Relaxed structures from a DFT study of P on C's site at the threading edge (a-type) dislocation in SiC (P63mc)

They can include metastable forms and reference structures, such as a clean host or a free molecule. Learned potentials proposed many of the starting structures, and made any amorphous part.

The defect in the perfect supercell (C239PSi240, charge -1), relaxed in r2SCAN:
480
Lattice="15.3883 -15.992 0 15.3883 15.992 0 0 0 10.0766" pbc="T T T"
Si 15.388 -10.646 -0.001
Si 7.696 -7.997 -0.001
Si 10.769 -7.991 0
Si 13.851 -7.992 0
Si 16.928 -7.992 0
Si 20.009 -7.992 0
Si 6.158 -5.331 0
Si 9.234 -5.328 -0.001
Si 12.311 -5.326 -0.001
Si 18.467 -5.326 -0.001
Si 21.545 -5.328 -0.001
Si 24.62 -5.33 0
Si 4.627 -2.672 -0.001
Si 7.696 -2.666 0
Si 10.775 -2.665 -0.001
Si 13.85 -2.664 -0.001
Si 16.928 -2.665 -0.001
Si 20.004 -2.665 -0.001
Si 23.082 -2.666 0
Si 26.152 -2.671 0
Si 21.54 0.003 -0.001
Si 4.618 2.667 0.004
Si 7.699 2.665 -0.001
Si 10.774 2.664 -0.001
Si 16.928 2.664 -0.001
Si 20.005 2.664 -0.001
Si 23.079 2.666 0
Si 26.16 2.667 0.004
Si 6.159 5.335 -0.001
Si 12.312 5.33 -0.001
Si 15.39 5.328 -0.001
Si 18.467 5.33 -0.001
Si 21.544 5.33 -0.001
Si 24.619 5.336 0
Si 7.695 7.995 0
Si 10.773 7.99 0
Si 13.85 7.99 0
Si 16.93 7.989 0
Si 20.006 7.99 0
Si 15.389 10.659 0.004
C 13.819 -13.275 1.882
C 16.961 -13.276 1.882
C 12.298 -10.637 1.887
C 15.389 -10.642 1.885
C 18.48 -10.638 1.886
C 7.696 -7.996 1.887
C 10.769 -7.986 1.887
C 13.848 -7.985 1.887
C 16.932 -7.985 1.887
C 20.011 -7.986 1.887
C 6.162 -5.338 1.888
C 9.235 -5.328 1.887
C 12.312 -5.325 1.887
C 15.39 -5.326 1.887
C 18.468 -5.326 1.887
C 21.544 -5.328 1.887
C 24.618 -5.337 1.888
C 4.633 -2.675 1.884
C 7.704 -2.665 1.887
C 10.776 -2.663 1.887
C 13.852 -2.662 1.887
C 16.928 -2.662 1.887
C 20.004 -2.663 1.887
C 23.077 -2.664 1.888
C 26.148 -2.674 1.885
P 0.001 0.001 1.883
C 3.137 0.003 1.883
C 6.181 0.001 1.886
C 9.244 0.001 1.887
C 12.315 0.001 1.887
C 15.39 0.001 1.887
C 18.464 0 1.887
C 21.535 0.001 1.887
C 24.598 0.002 1.887
C 27.642 0.004 1.883
C 4.628 2.673 1.89
C 7.701 2.666 1.886
C 10.776 2.665 1.887
C 13.852 2.664 1.886
C 16.928 2.664 1.887
C 20.004 2.665 1.887
C 23.079 2.667 1.887
C 26.152 2.673 1.891
C 6.16 5.334 1.887
C 9.234 5.328 1.887
C 12.312 5.326 1.887
C 15.39 5.327 1.888
C 18.467 5.326 1.887
C 21.545 5.328 1.888
C 24.619 5.335 1.887
C 7.696 7.996 1.887
C 10.77 7.986 1.887
C 13.85 7.988 1.887
C 16.93 7.988 1.887
C 20.011 7.986 1.887
C 12.301 10.636 1.887
C 15.39 10.647 1.891
C 18.479 10.636 1.887
C 13.826 13.273 1.883
C 16.956 13.273 1.882
Si 13.837 -11.509 2.517
Si 16.942 -11.509 2.518
Si 9.234 -8.881 2.513
Si 12.305 -8.865 2.517
Si 15.39 -8.866 2.51
Si 18.473 -8.865 2.516
Si 21.546 -8.881 2.513
Si 7.697 -6.223 2.518
Si 10.773 -6.215 2.517
Si 13.849 -6.213 2.518
Si 16.93 -6.214 2.518
Si 20.006 -6.215 2.518
Si 23.081 -6.223 2.518
Si 6.169 -3.56 2.51
Si 9.238 -3.551 2.517
Si 18.466 -3.55 2.515
Si 21.541 -3.551 2.517
Si 24.611 -3.56 2.511
Si 12.313 -3.55 2.515
Si 15.389 -3.549 2.516
Si 4.659 -0.898 2.518
Si 7.712 -0.891 2.517
Si 10.777 -0.889 2.518
Si 13.852 -0.888 2.518
Si 16.927 -0.888 2.518
Si 20.002 -0.889 2.518
Si 23.067 -0.89 2.519
Si 26.121 -0.898 2.517
Si 3.093 1.787 2.511
Si 6.164 1.782 2.517
Si 9.238 1.778 2.514
Si 12.313 1.778 2.516
Si 15.39 1.777 2.515
Si 18.466 1.778 2.517
Si 21.541 1.778 2.514
Si 24.613 1.783 2.518
Si 27.687 1.787 2.512
Si 4.625 4.447 2.519
Si 7.695 4.44 2.518
Si 10.774 4.439 2.518
Si 13.85 4.439 2.518
Si 16.929 4.438 2.518
Si 20.005 4.44 2.518
Si 23.084 4.441 2.517
Si 26.154 4.448 2.52
Si 9.232 7.105 2.516
Si 12.311 7.103 2.514
Si 15.39 7.105 2.516
Si 18.47 7.103 2.514
Si 21.547 7.105 2.517
Si 10.763 9.756 2.519
Si 13.85 9.759 2.519
Si 16.93 9.759 2.52
Si 20.017 9.756 2.518
Si 12.285 12.406 2.515
Si 15.391 12.421 2.512
Si 18.494 12.405 2.515
Si 15.389 -13.949 2.596
Si 1.767 -1.023 2.597
Si 29.011 -1.022 2.6
C 15.387 -14.18 4.447
C 13.844 -11.535 4.411
C 16.932 -11.535 4.412
C 9.234 -8.884 4.411
C 12.308 -8.876 4.412
C 15.388 -8.876 4.409
C 18.468 -8.877 4.412
C 21.543 -8.884 4.411
C 7.698 -6.221 4.413
C 10.773 -6.216 4.412
C 13.85 -6.214 4.413
C 16.927 -6.215 4.413
C 20.005 -6.216 4.413
C 23.079 -6.222 4.413
C 6.161 -3.559 4.409
C 9.236 -3.554 4.412
C 12.312 -3.552 4.411
C 15.389 -3.552 4.412
C 18.465 -3.552 4.411
C 21.54 -3.554 4.412
C 24.614 -3.559 4.409
C 1.569 -0.91 4.448
C 4.631 -0.893 4.411
C 7.702 -0.89 4.412
C 10.775 -0.889 4.412
C 13.851 -0.888 4.412
C 16.927 -0.888 4.412
C 20.002 -0.889 4.413
C 23.075 -0.89 4.413
C 26.145 -0.893 4.412
C 29.206 -0.909 4.45
C 3.077 1.776 4.411
C 6.158 1.775 4.412
C 9.235 1.776 4.411
C 12.312 1.776 4.412
C 15.389 1.776 4.411
C 18.465 1.776 4.412
C 21.542 1.776 4.411
C 24.618 1.776 4.413
C 27.697 1.777 4.412
C 4.617 4.444 4.413
C 7.694 4.441 4.412
C 10.772 4.44 4.412
C 13.85 4.44 4.412
C 16.928 4.44 4.412
C 20.005 4.44 4.413
C 23.083 4.441 4.413
C 26.159 4.445 4.414
C 9.231 7.103 4.412
C 12.309 7.103 4.411
C 15.388 7.103 4.412
C 18.467 7.104 4.411
C 21.546 7.104 4.412
C 10.766 9.764 4.413
C 13.847 9.766 4.414
C 16.929 9.767 4.414
C 20.011 9.765 4.412
C 12.3 12.423 4.411
C 15.387 12.433 4.412
C 18.475 12.423 4.41
Si 13.834 -13.304 5.046
Si 16.941 -13.304 5.046
Si 12.305 -10.65 5.037
Si 18.472 -10.65 5.037
Si 15.388 -10.65 5.034
Si 7.695 -7.997 5.036
Si 10.77 -7.991 5.036
Si 13.849 -7.99 5.035
Si 16.928 -7.99 5.035
Si 20.006 -7.992 5.036
Si 6.16 -5.335 5.035
Si 9.235 -5.33 5.036
Si 12.311 -5.328 5.036
Si 15.389 -5.327 5.036
Si 18.466 -5.328 5.036
Si 21.543 -5.33 5.036
Si 24.618 -5.335 5.036
Si 4.625 -2.672 5.034
Si 7.699 -2.667 5.035
Si 10.774 -2.665 5.036
Si 13.85 -2.664 5.036
Si 16.927 -2.664 5.036
Si 20.003 -2.665 5.036
Si 23.078 -2.667 5.036
Si 26.151 -2.672 5.035
Si 0 -0.001 5.015
Si 3.104 0 5.046
Si 6.168 -0.001 5.037
Si 9.238 -0.001 5.036
Si 12.313 0 5.036
Si 15.389 0 5.036
Si 18.465 0 5.036
Si 21.539 0 5.036
Si 24.61 -0.001 5.037
Si 27.672 0.001 5.047
Si 4.621 2.668 5.035
Si 7.697 2.665 5.036
Si 10.773 2.664 5.035
Si 13.85 2.664 5.036
Si 16.927 2.664 5.036
Si 20.004 2.664 5.036
Si 23.08 2.665 5.036
Si 26.154 2.668 5.035
Si 6.157 5.332 5.036
Si 9.233 5.328 5.036
Si 12.311 5.327 5.036
Si 15.389 5.327 5.036
Si 18.467 5.328 5.036
Si 21.544 5.328 5.036
Si 24.62 5.332 5.036
Si 7.693 7.994 5.036
Si 10.769 7.989 5.036
Si 13.849 7.989 5.036
Si 16.928 7.99 5.036
Si 20.008 7.99 5.036
Si 12.305 10.648 5.037
Si 18.472 10.648 5.037
Si 15.388 10.651 5.036
Si 13.837 13.299 5.047
Si 16.939 13.299 5.046
C 13.842 -13.311 6.924
C 16.935 -13.311 6.923
C 12.309 -10.654 6.925
C 15.39 -10.655 6.924
C 18.471 -10.655 6.925
C 7.695 -7.996 6.925
C 10.771 -7.992 6.925
C 13.85 -7.992 6.925
C 16.929 -7.992 6.925
C 20.007 -7.992 6.925
C 6.159 -5.333 6.925
C 9.235 -5.33 6.925
C 12.312 -5.328 6.925
C 15.39 -5.328 6.925
C 18.467 -5.329 6.925
C 21.545 -5.33 6.925
C 24.621 -5.333 6.925
C 4.621 -2.669 6.924
C 7.697 -2.666 6.925
C 10.774 -2.665 6.925
C 13.851 -2.664 6.925
C 16.928 -2.664 6.925
C 20.005 -2.665 6.925
C 23.081 -2.666 6.925
C 26.157 -2.669 6.925
C 0.003 -0.001 6.911
C 3.096 -0.002 6.923
C 6.164 0 6.925
C 9.238 0 6.924
C 12.314 0 6.924
C 15.39 0 6.925
C 18.466 0 6.925
C 21.541 0 6.925
C 24.616 0 6.925
C 27.684 -0.001 6.924
C 4.621 2.667 6.925
C 7.697 2.665 6.925
C 10.774 2.664 6.925
C 13.851 2.664 6.925
C 16.928 2.664 6.925
C 20.005 2.664 6.925
C 23.081 2.665 6.925
C 26.157 2.668 6.926
C 6.158 5.332 6.925
C 9.235 5.329 6.924
C 12.312 5.328 6.925
C 15.39 5.327 6.924
C 18.467 5.328 6.925
C 21.545 5.329 6.925
C 24.621 5.332 6.925
C 7.695 7.995 6.925
C 10.771 7.992 6.925
C 13.85 7.991 6.925
C 16.929 7.991 6.925
C 20.007 7.991 6.925
C 12.309 10.653 6.925
C 15.39 10.654 6.926
C 18.471 10.653 6.925
C 13.841 13.311 6.924
C 16.937 13.31 6.924
Si 1.563 0.902 7.519
Si 29.217 0.901 7.519
Si 15.39 14.189 7.52
Si 12.301 -12.427 7.561
Si 15.389 -12.428 7.557
Si 18.477 -12.427 7.56
Si 10.769 -9.768 7.558
Si 13.848 -9.767 7.557
Si 16.931 -9.768 7.557
Si 20.01 -9.768 7.557
Si 9.233 -7.105 7.557
Si 12.31 -7.104 7.558
Si 15.389 -7.104 7.557
Si 18.468 -7.104 7.558
Si 21.546 -7.105 7.557
Si 4.62 -4.448 7.557
Si 7.697 -4.443 7.557
Si 10.773 -4.441 7.557
Si 13.851 -4.441 7.557
Si 16.928 -4.441 7.557
Si 20.006 -4.441 7.557
Si 23.083 -4.443 7.557
Si 26.159 -4.448 7.557
Si 3.085 -1.781 7.557
Si 6.161 -1.777 7.557
Si 9.236 -1.776 7.557
Si 12.312 -1.776 7.557
Si 15.389 -1.776 7.557
Si 18.466 -1.776 7.557
Si 21.543 -1.776 7.558
Si 24.618 -1.777 7.558
Si 27.693 -1.781 7.558
Si 4.631 0.892 7.56
Si 7.701 0.889 7.557
Si 10.776 0.888 7.556
Si 13.851 0.888 7.556
Si 16.928 0.888 7.557
Si 20.003 0.888 7.557
Si 23.078 0.889 7.558
Si 26.148 0.892 7.56
Si 6.161 3.556 7.558
Si 9.236 3.554 7.557
Si 12.312 3.552 7.557
Si 15.389 3.552 7.557
Si 18.466 3.552 7.557
Si 21.543 3.554 7.557
Si 24.618 3.557 7.559
Si 7.697 6.219 7.557
Si 10.773 6.215 7.557
Si 13.851 6.214 7.557
Si 16.928 6.215 7.557
Si 20.006 6.215 7.557
Si 23.082 6.219 7.557
Si 9.234 8.882 7.558
Si 12.31 8.877 7.558
Si 15.39 8.877 7.559
Si 18.469 8.877 7.558
Si 21.545 8.882 7.558
Si 13.847 11.534 7.56
Si 16.932 11.534 7.56
C 13.847 -9.767 9.45
C 16.93 -9.768 9.45
C 20.01 -9.767 9.45
C 4.618 -4.446 9.45
C 1.566 0.906 9.405
C 7.701 0.89 9.449
C 10.776 0.889 9.45
C 20.002 0.889 9.45
C 29.211 0.906 9.406
C 10.773 6.216 9.45
C 15.389 14.184 9.406
C 12.304 -12.426 9.452
C 15.389 -12.431 9.452
C 18.473 -12.427 9.451
C 10.768 -9.766 9.45
C 9.232 -7.104 9.451
C 12.31 -7.103 9.451
C 15.389 -7.103 9.451
C 18.468 -7.104 9.451
C 21.547 -7.104 9.451
C 7.696 -4.442 9.451
C 10.772 -4.44 9.45
C 13.85 -4.44 9.45
C 16.928 -4.44 9.45
C 20.006 -4.44 9.451
C 23.083 -4.441 9.451
C 26.161 -4.446 9.45
C 3.082 -1.778 9.452
C 6.159 -1.775 9.45
C 9.236 -1.775 9.451
C 12.312 -1.775 9.451
C 15.39 -1.775 9.451
C 18.466 -1.775 9.451
C 21.543 -1.775 9.452
C 24.619 -1.775 9.451
C 27.698 -1.777 9.453
C 4.628 0.89 9.451
C 13.851 0.888 9.45
C 16.927 0.888 9.45
C 23.077 0.891 9.45
C 26.149 0.892 9.451
C 6.159 3.556 9.452
C 9.236 3.554 9.451
C 12.313 3.553 9.451
C 15.389 3.552 9.451
C 18.466 3.553 9.451
C 21.542 3.555 9.451
C 24.619 3.557 9.453
C 7.697 6.219 9.45
C 13.851 6.215 9.45
C 16.927 6.215 9.45
C 20.006 6.216 9.45
C 23.08 6.22 9.45
C 9.235 8.884 9.452
C 12.311 8.878 9.451
C 15.39 8.88 9.453
C 18.468 8.878 9.451
C 21.544 8.883 9.452
C 13.846 11.539 9.451
C 16.933 11.538 9.451
Si 0.001 0.002 9.808
Si 13.841 -13.314 10.07
Si 16.937 -13.315 10.069
Si 12.306 -10.649 10.075
Si 18.473 -10.649 10.075
Si 15.389 -5.326 10.075
Si 3.092 0.004 10.069
Si 6.167 0.001 10.075
Si 9.238 0.002 10.075
Si 12.314 0.001 10.075
Si 15.389 0.001 10.075
Si 18.465 0.001 10.075
Si 24.612 0.002 10.075
Si 27.685 0.005 10.069
Si 13.851 2.664 10.075
Si 9.235 5.33 10.075
Si 12.307 10.652 10.075
Si 18.473 10.651 10.075
Si 13.846 13.311 10.069
Si 16.933 13.312 10.07

The defect in the perfect supercell (C239PSi240, charge -1), relaxed in r2SCAN:
480
Lattice="15.3883 -15.992 0 15.3883 15.992 0 0 0 10.0766" pbc="T T T"
Si 13.838 -13.316 0.002
Si 12.305 -10.655 0.002
Si 15.375 -10.619 0.004
Si 18.479 -10.62 0.004
Si 7.697 -7.999 0
Si 10.772 -7.993 -0.001
Si 13.843 -7.977 0
Si 16.927 -7.979 -0.001
Si 20.011 -7.978 -0.001
Si 6.167 -5.346 0
Si 9.236 -5.333 0
Si 12.311 -5.325 0
Si 15.387 -5.324 0
Si 18.467 -5.325 0
Si 21.544 -5.326 0
Si 24.619 -5.334 0
Si 4.645 -2.698 0.003
Si 7.707 -2.672 -0.001
Si 10.776 -2.663 -0.001
Si 23.078 -2.663 0
Si 26.149 -2.671 -0.001
Si 6.197 -0.009 0.003
Si 9.25 -0.002 -0.001
Si 12.316 0.001 -0.001
Si 18.465 0.001 -0.001
Si 21.539 0 -0.001
Si 24.605 -0.001 0
Si 27.658 -0.009 0.003
Si 4.629 2.674 0.001
Si 7.701 2.669 0
Si 20.004 2.667 -0.001
Si 26.153 2.671 0.001
Si 6.161 5.335 0
Si 9.232 5.329 -0.001
Si 12.311 5.329 -0.001
Si 15.388 5.329 -0.001
Si 18.467 5.329 -0.001
Si 21.544 5.329 -0.001
Si 24.622 5.33 0
Si 10.769 7.993 -0.001
Si 16.928 7.994 0
Si 12.301 10.646 0
Si 15.388 10.65 0.001
Si 18.467 10.651 0.001
Si 13.821 13.295 0.003
Si 16.929 13.312 0.001
Si 16.926 -13.053 0.093
Si 3.309 -0.135 0.092
Si 30.549 -0.132 0.093
C 13.847 -13.324 1.886
C 16.927 -13.293 1.931
C 12.31 -10.657 1.887
C 15.381 -10.642 1.89
C 18.475 -10.642 1.889
C 7.698 -8.001 1.887
C 10.774 -7.995 1.888
C 13.847 -7.985 1.887
C 16.927 -7.986 1.888
C 20.007 -7.986 1.886
C 6.163 -5.34 1.887
C 9.238 -5.332 1.887
C 12.311 -5.326 1.887
C 15.389 -5.323 1.887
C 18.466 -5.324 1.887
C 21.544 -5.326 1.887
C 24.618 -5.332 1.887
C 4.628 -2.683 1.889
C 7.701 -2.67 1.888
C 10.776 -2.665 1.887
C 13.851 -2.662 1.887
C 16.927 -2.661 1.887
C 20.004 -2.662 1.887
C 23.079 -2.665 1.887
C 26.154 -2.669 1.889
C 3.107 -0.018 1.93
C 6.175 -0.002 1.889
C 9.243 -0.001 1.886
C 12.315 0.002 1.887
C 15.39 0.002 1.887
C 18.465 0.002 1.887
C 21.54 0.002 1.887
C 24.613 -0.001 1.887
C 27.681 -0.001 1.89
C 30.75 -0.016 1.93
C 4.619 2.667 1.885
C 7.697 2.665 1.887
C 10.773 2.665 1.887
C 13.851 2.666 1.887
C 16.928 2.666 1.887
C 20.005 2.666 1.887
C 23.082 2.665 1.888
C 26.158 2.666 1.887
C 6.157 5.333 1.886
C 9.234 5.33 1.887
C 12.31 5.329 1.887
C 15.389 5.33 1.887
C 18.467 5.33 1.887
C 21.545 5.329 1.887
C 24.622 5.331 1.888
C 7.693 7.997 1.887
C 10.769 7.992 1.887
C 13.849 7.993 1.888
C 16.928 7.992 1.888
C 20.007 7.993 1.888
C 12.305 10.653 1.887
C 15.387 10.656 1.887
C 18.469 10.656 1.887
C 13.839 13.31 1.89
C 16.928 13.32 1.886
Si 15.386 -14.215 2.518
Si 13.848 -11.539 2.517
Si 16.927 -11.506 2.523
Si 9.235 -8.887 2.519
Si 12.314 -8.883 2.518
Si 15.383 -8.871 2.521
Si 18.472 -8.872 2.52
Si 21.54 -8.884 2.518
Si 7.701 -6.224 2.514
Si 10.774 -6.217 2.517
Si 13.849 -6.211 2.515
Si 16.927 -6.209 2.517
Si 20.005 -6.211 2.514
Si 23.08 -6.217 2.517
Si 6.164 -3.568 2.521
Si 9.24 -3.558 2.518
Si 12.312 -3.552 2.519
Si 15.39 -3.55 2.518
Si 18.465 -3.551 2.519
Si 21.543 -3.553 2.518
Si 24.615 -3.558 2.519
Si 1.539 -0.893 2.517
Si 4.653 -0.91 2.523
Si 7.708 -0.889 2.519
Si 10.779 -0.888 2.515
Si 13.852 -0.885 2.517
Si 16.927 -0.885 2.516
Si 20.003 -0.885 2.517
Si 23.077 -0.888 2.515
Si 26.146 -0.889 2.52
Si 29.203 -0.909 2.524
Si 3.08 1.777 2.52
Si 6.163 1.772 2.518
Si 9.233 1.774 2.518
Si 12.312 1.776 2.518
Si 15.389 1.777 2.518
Si 18.466 1.777 2.518
Si 21.542 1.777 2.518
Si 24.621 1.774 2.518
Si 27.691 1.774 2.52
Si 7.695 4.443 2.512
Si 10.771 4.443 2.516
Si 13.85 4.443 2.515
Si 16.928 4.444 2.517
Si 20.006 4.442 2.515
Si 23.083 4.443 2.517
Si 26.161 4.443 2.513
Si 4.617 4.452 2.516
Si 9.231 7.104 2.518
Si 12.308 7.104 2.518
Si 15.389 7.105 2.518
Si 18.467 7.105 2.518
Si 21.547 7.104 2.517
Si 10.767 9.768 2.514
Si 13.847 9.772 2.517
Si 16.928 9.77 2.513
Si 20.008 9.772 2.517
Si 12.303 12.424 2.521
Si 15.382 12.428 2.52
Si 18.474 12.427 2.518
C 15.383 -14.215 4.406
C 13.85 -11.549 4.413
C 16.925 -11.524 4.408
C 9.235 -8.887 4.413
C 12.312 -8.884 4.413
C 15.387 -8.875 4.414
C 18.466 -8.875 4.413
C 21.541 -8.884 4.412
C 7.698 -6.224 4.411
C 10.774 -6.221 4.412
C 13.849 -6.215 4.411
C 16.926 -6.213 4.412
C 20.004 -6.215 4.411
C 23.079 -6.221 4.412
C 6.163 -3.563 4.414
C 9.238 -3.558 4.412
C 12.313 -3.553 4.413
C 15.389 -3.551 4.412
C 18.465 -3.551 4.413
C 21.541 -3.553 4.413
C 24.615 -3.557 4.413
C 1.537 -0.897 4.405
C 4.639 -0.906 4.408
C 7.703 -0.894 4.413
C 10.776 -0.89 4.411
C 13.851 -0.888 4.412
C 16.927 -0.887 4.412
C 20.002 -0.888 4.412
C 23.077 -0.89 4.411
C 26.15 -0.894 4.413
C 29.213 -0.905 4.408
C 3.081 1.777 4.406
C 6.156 1.773 4.412
C 9.234 1.775 4.412
C 12.311 1.776 4.412
C 15.388 1.777 4.412
C 18.465 1.777 4.413
C 21.542 1.777 4.413
C 24.619 1.775 4.413
C 27.697 1.773 4.414
C 4.614 4.442 4.412
C 7.692 4.44 4.41
C 10.77 4.44 4.412
C 13.849 4.441 4.412
C 16.927 4.441 4.412
C 20.005 4.441 4.412
C 23.082 4.441 4.412
C 26.161 4.44 4.411
C 9.23 7.105 4.412
C 12.309 7.105 4.413
C 15.387 7.106 4.413
C 18.466 7.106 4.413
C 21.545 7.105 4.413
C 10.767 9.768 4.411
C 13.847 9.769 4.412
C 16.926 9.77 4.411
C 20.006 9.769 4.412
C 12.301 12.429 4.414
C 15.385 12.434 4.414
C 18.468 12.434 4.413
Si 13.846 -13.326 5.033
Si 16.926 -13.305 4.995
Si 12.31 -10.66 5.036
Si 15.384 -10.649 5.037
Si 18.468 -10.649 5.036
Si 7.697 -8 5.036
Si 10.773 -7.997 5.036
Si 13.848 -7.99 5.036
Si 16.927 -7.988 5.036
Si 20.005 -7.991 5.036
Si 6.16 -5.338 5.036
Si 9.236 -5.334 5.036
Si 12.311 -5.329 5.036
Si 15.388 -5.327 5.036
Si 18.465 -5.327 5.036
Si 21.542 -5.329 5.036
Si 24.617 -5.334 5.036
Si 4.625 -2.679 5.036
Si 7.701 -2.671 5.036
Si 10.775 -2.666 5.036
Si 13.851 -2.664 5.036
Si 16.927 -2.663 5.036
Si 20.003 -2.664 5.036
Si 23.079 -2.666 5.036
Si 26.153 -2.671 5.036
Si 3.097 -0.015 4.996
Si 6.168 -0.005 5.036
Si 9.238 -0.002 5.036
Si 12.313 0 5.036
Si 15.389 0.001 5.036
Si 18.465 0.001 5.036
Si 21.54 0 5.036
Si 24.615 -0.002 5.036
Si 27.685 -0.005 5.037
Si 30.755 -0.014 4.996
Si 4.619 2.665 5.033
Si 7.695 2.663 5.035
Si 10.772 2.664 5.035
Si 13.849 2.665 5.036
Si 16.927 2.665 5.036
Si 20.004 2.665 5.036
Si 23.081 2.665 5.036
Si 26.158 2.664 5.036
Si 6.154 5.331 5.035
Si 9.231 5.328 5.035
Si 12.309 5.329 5.036
Si 15.388 5.329 5.036
Si 18.466 5.33 5.036
Si 21.544 5.329 5.036
Si 24.622 5.329 5.036
Si 7.692 7.995 5.035
Si 10.768 7.992 5.036
Si 13.848 7.993 5.036
Si 16.927 7.993 5.036
Si 20.006 7.993 5.036
Si 12.305 10.654 5.036
Si 15.386 10.656 5.036
Si 18.467 10.656 5.036
Si 13.839 13.314 5.037
Si 16.927 13.319 5.033
C 13.849 -13.327 6.926
C 16.928 -13.296 6.878
C 12.311 -10.66 6.926
C 15.386 -10.651 6.924
C 18.468 -10.651 6.924
C 7.697 -7.999 6.925
C 10.774 -7.996 6.924
C 13.849 -7.989 6.925
C 16.928 -7.987 6.924
C 20.006 -7.989 6.924
C 6.16 -5.337 6.925
C 9.236 -5.333 6.925
C 12.312 -5.328 6.925
C 15.388 -5.326 6.925
C 18.466 -5.326 6.925
C 21.543 -5.328 6.925
C 24.618 -5.333 6.925
C 4.625 -2.674 6.924
C 7.701 -2.67 6.923
C 10.775 -2.665 6.925
C 13.851 -2.663 6.925
C 16.928 -2.662 6.925
C 20.004 -2.663 6.925
C 23.08 -2.665 6.925
C 26.154 -2.67 6.924
C 3.105 -0.017 6.878
C 6.165 -0.005 6.924
C 9.239 -0.002 6.924
C 12.314 0 6.924
C 15.389 0.001 6.925
C 18.465 0.001 6.925
C 21.541 0 6.925
C 24.616 -0.002 6.925
C 27.689 -0.004 6.925
C 30.75 -0.018 6.879
C 4.618 2.665 6.925
C 7.696 2.664 6.924
C 10.773 2.665 6.924
C 13.85 2.665 6.925
C 16.927 2.666 6.925
C 20.005 2.665 6.925
C 23.082 2.665 6.925
C 26.159 2.665 6.926
C 6.155 5.332 6.925
C 9.232 5.329 6.924
C 12.31 5.329 6.925
C 15.388 5.329 6.925
C 18.466 5.33 6.925
C 21.544 5.329 6.925
C 24.622 5.33 6.925
C 7.693 7.996 6.924
C 10.77 7.993 6.924
C 13.849 7.993 6.924
C 16.928 7.993 6.925
C 20.007 7.993 6.925
C 12.306 10.655 6.925
C 15.387 10.657 6.926
C 18.468 10.657 6.926
C 13.842 13.318 6.925
C 16.928 13.323 6.926
Si 1.539 0.888 7.311
Si 15.383 -12.425 7.548
Si 18.472 -12.426 7.548
Si 3.086 -1.79 7.547
Si 4.63 0.886 7.547
Si 29.224 0.887 7.548
Si 15.381 14.202 7.548
Si 12.308 -12.436 7.559
Si 10.771 -9.772 7.557
Si 13.845 -9.763 7.558
Si 16.927 -9.761 7.556
Si 20.009 -9.764 7.557
Si 9.235 -7.109 7.557
Si 12.31 -7.103 7.557
Si 15.388 -7.101 7.557
Si 18.467 -7.101 7.557
Si 21.545 -7.104 7.557
Si 4.623 -4.453 7.557
Si 7.699 -4.446 7.557
Si 10.774 -4.441 7.557
Si 13.85 -4.439 7.557
Si 16.927 -4.438 7.557
Si 20.005 -4.439 7.557
Si 23.081 -4.441 7.557
Si 26.156 -4.446 7.557
Si 6.165 -1.784 7.556
Si 9.238 -1.779 7.557
Si 12.313 -1.776 7.557
Si 15.389 -1.775 7.557
Si 18.466 -1.775 7.557
Si 21.542 -1.776 7.557
Si 24.617 -1.778 7.557
Si 27.691 -1.783 7.556
Si 7.704 0.888 7.557
Si 10.776 0.888 7.557
Si 13.851 0.889 7.557
Si 16.927 0.89 7.557
Si 20.003 0.889 7.557
Si 23.078 0.889 7.557
Si 26.151 0.888 7.558
Si 6.159 3.556 7.557
Si 9.235 3.553 7.556
Si 12.311 3.553 7.556
Si 15.389 3.553 7.557
Si 18.466 3.553 7.557
Si 21.543 3.553 7.557
Si 24.62 3.554 7.557
Si 7.695 6.22 7.557
Si 10.771 6.217 7.557
Si 13.849 6.217 7.557
Si 16.927 6.217 7.557
Si 20.006 6.217 7.557
Si 23.084 6.217 7.557
Si 9.232 8.883 7.557
Si 12.308 8.879 7.557
Si 15.388 8.88 7.557
Si 18.467 8.88 7.557
Si 21.547 8.879 7.557
Si 13.844 11.54 7.558
Si 16.928 11.543 7.558
C 15.356 -12.387 9.445
C 18.498 -12.388 9.445
C 16.927 -9.752 9.45
C 21.549 -7.099 9.45
C 3.104 -1.83 9.445
C 6.17 -1.786 9.449
C 27.684 -1.785 9.45
C 4.674 0.892 9.446
C 29.18 0.893 9.447
C 9.237 3.554 9.45
C 15.363 14.163 9.446
C 12.305 -12.433 9.452
C 10.769 -9.769 9.451
C 13.837 -9.748 9.451
C 20.018 -9.749 9.45
C 9.234 -7.109 9.451
C 12.306 -7.098 9.45
C 15.387 -7.098 9.451
C 18.468 -7.098 9.451
C 4.629 -4.465 9.451
C 7.699 -4.447 9.451
C 10.773 -4.439 9.451
C 13.849 -4.436 9.451
C 16.927 -4.436 9.451
C 20.005 -4.437 9.451
C 23.082 -4.439 9.451
C 26.156 -4.446 9.451
C 9.239 -1.777 9.45
C 12.314 -1.775 9.45
C 15.389 -1.774 9.45
C 18.465 -1.774 9.451
C 21.541 -1.775 9.451
C 24.615 -1.777 9.451
P 1.541 0.893 9.472
C 7.719 0.89 9.45
C 10.782 0.89 9.45
C 13.853 0.89 9.451
C 16.927 0.89 9.451
C 20.002 0.89 9.451
C 23.073 0.89 9.451
C 26.136 0.891 9.451
C 6.161 3.558 9.45
C 12.312 3.554 9.45
C 15.389 3.553 9.45
C 18.465 3.553 9.45
C 21.542 3.554 9.451
C 24.617 3.555 9.45
C 7.697 6.223 9.45
C 10.771 6.217 9.451
C 13.85 6.217 9.451
C 16.928 6.217 9.451
C 20.005 6.217 9.451
C 23.084 6.217 9.451
C 9.232 8.883 9.45
C 12.307 8.875 9.45
C 15.387 8.878 9.45
C 18.468 8.878 9.45
C 21.548 8.875 9.45
C 13.839 11.527 9.452
C 16.928 11.542 9.452
Si 13.851 -2.661 10.075
Si 16.927 -2.661 10.075
Si 20.003 -2.661 10.075
Si 15.39 0.001 10.075
Si 10.775 2.666 10.075
Si 13.851 2.667 10.075
Si 16.928 2.666 10.075
Si 23.08 2.666 10.075
Si 7.694 7.999 10.075
Si 13.848 7.993 10.075
Si 20.007 7.992 10.075
